Simulation summary

Formula	Space group	Case	Method	Crystal binding energy relative to isolated atoms [eV atom⁻¹]	experimental value
TlKH2F4	I422, tetragonal	-	AFQMC	3.514	-
NaLi5O6 (sodium lithium oxide)	Cm, monoclinic	-	AFQMC	3.625	-
Ba2SH2	I4/mmm, tetragonal	-	AFQMC	3.580	-
Ca2Cs2SbAs	P4mm, tetragonal	-	AFQMC	2.781	-
MgRbH2F	P4/mmm, tetragonal	-	AFQMC	3.000	-
PbS2 (lead sulfide)	Pnnm, orthorhombic	-	AFQMC	3.425	-
F	R-3m, rhombohedral	-	AFQMC	0.913	F (solid): cohesive energy = 0.84 eV per atom
KHCl2	I4/mcm, tetragonal	-	AFQMC	2.922	-
RbKHgSe	I-4m2	-	AFQMC	2.091	-
BeZnSe2 (beryllium zinc selenide)	P-4m2, tetragonal	-	AFQMC	3.435	-
BSb	P63mc, hexagonal	-	AFQMC	4.149	-
CsRbH2Se2	Pm	-	AFQMC	2.763	-
rock-salt PbSe	Fm-3m, cubic	-	AFQMC	3.533	cohesive energy = 523 kJ/mol (heats of formation)
K2GeH6	P-3m1, trigonal	-	AFQMC	2.242	-
BeTe	R-3m	-	AFQMC	3.363	BeTe (F-43m): cohesive energy = 661 kJ/mol, or 3.43 eV per atom (heats of formation)
ordered Cs0.5Rb0.5Br	P-6m2, hexagonal	-	AFQMC	3.079	-
ZnCdSeTe	Pmm2, orthorhombic	-	AFQMC	2.516	-
AlSeH	P1, triclinic	-	AFQMC	3.438	-
MgInBr2Cl	P4/mmm	-	AFQMC	3.172	-
BeAl2SiN4	I-42m	-	AFQMC	5.815	-
SrSiF6	Fm-3m	-	AFQMC	5.200	-
BaLiOH	P4/nmm, tetragonal	-	AFQMC	3.829	-
RbHS	P21/m, monoclinic	-	AFQMC	2.992	-
3C-SiC	-	-	AFQMC	6.468	cohesive energy = 6.34 eV per atom (β (cubic))
cubic BaF2	Fm-3m, cubic	started as C2/m	AFQMC	5.363	cohesive energy = 1533 kJ/mol (atomization energy of the solid, per formula unit)
H2InCl5	P1, triclinic	-	AFQMC	2.667	-
ordered K0.5Li0.5F	R-3m, rhombohedral	-	AFQMC	3.903	-
SrSbPO6	P312, trigonal	-	AFQMC	4.963	-
KBr3 (potassium bromide)	R-3m, rhombohedral	-	AFQMC	2.172	-
SiH3Cl	Pmn21, orthorhombic	-	AFQMC	3.022	-
LiF2H	P63/mmc, hexagonal	-	AFQMC	3.914	-
NaF	I4/mmm	-	AFQMC	3.889	NaF (Fm-3m): cohesive energy = 181.8 kcal/mol (experimental atomization energy per formula unit)